Computed values

Within r²SCAN-L, Zr₆Hf₃N in Cmc2₁ (remark: doubtful: it includes the strain energy of another functional's geometry) is found to have an E_form of -0.41 eV per atom.
Sn₂MnTiSr₆O₁₄ in Amm2 was studied in BEEF-vdW (remark: doubtful: it includes the strain energy of another functional's geometry), where its E_form equals -2.58 eV per atom.